crystal & space group & method & result \\
\hline
orthorhombic Co$_2$Nb$_3$NiSi$_3$ & Pnma, No. 62 & r2SCAN & ρ 7.51 g/cc; formation energy ΔE$_{cp}$ relative to the most competing phases 5 meV per atom; energy of cohesion 5.97 eV/atom; DOS at the Fermi level 0.53 per eV per atom \\
orthorhombic Se$_2$Si$_3$TeZr$_3$ & Pmmn, No. 59 & r2SCAN+rVV10 & ρ 5.95 g/cc; formation energy ΔE$_{cp}$ relative to the most competing phases 8 meV per atom; energy of cohesion 5.58 eV/atom; DOS at the Fermi level 0.12 per eV per atom \\
tetragonal CoFe$_3$Rh$_4$ & P4/mmm, No. 123 & r2SCAN & ρ 9.94 g/cc; formation energy ΔE$_{cp}$ relative to the most competing phases 0 meV per atom; energy of cohesion 5.24 eV/atom; DOS at the Fermi level 0.51 per eV per atom \\
trigonal B$_{12}$CaMo$_4$Sn$_3$Ti$_4$ & P-3m1, No. 164 & PBEsol & ρ 6.40 g/cc; formation energy ΔE$_{cp}$ relative to the most competing phases 98 meV per atom; DOS at the Fermi level 0.27 per eV per atom \\